| crystal | symmetry | theory | result |
|---|---|---|---|
| NiCo5 | No. 189 | DFT-r2SCAN | density 9.23 g/cm³; energy above competing phases 23 meV/atom; cohesive energy 4.71 eV/atom; states at Fermi level 0.84 per eV per atom |
| Ti8N9 | No. 139 | DFT-r2SCAN | density 5.07 g/cm³; cohesive energy 6.61 eV/atom; states at Fermi level 0.272 per eV per atom |